DFT results

According to PET-MAD-S 1.6 (machine-learned potential), V substituting for Nb in Nb2Ni9Cu in P4/mmm (1 in 8) has a substitution energy of 0.09 eV.
According to BEEF-vdW, substitutional Al on the In site (AlIn) in Ag₇In in Fm3̄m (1 in every 4 substituted) (remark: doubtful: it includes the strain energy of another functional's geometry) has a substitution energy of 0.00 eV.